DFT results

At the HSE level, a substitutional platinum impurity in Si (silicon) (charge -1, spin 1/2, about C1 symmetry, nucleus: Pt with 4 Si at 2.31 to 2.34 Å, part of the defect and with the most spin) (remark: transition-metal guests' couplings missed their lab check; not the lowest state that a search found; the ground state is unsure; the orbital term is left out, and may be large) shows an axial hyperfine parameter b for platinum-195 (defined by A∥ = a + 2b) of 275 MHz.